Computed values

Compound; Space group; Method; Result
monoclinic In4AlSb3P2; No. 8; r²SCAN+D4; mean atomic volume 29.6 Å³ per atom
orthorhombic Pb3CdTe4; No. 47; SevenNet-l3i5 (machine-learned potential); bulk modulus B 40 GPa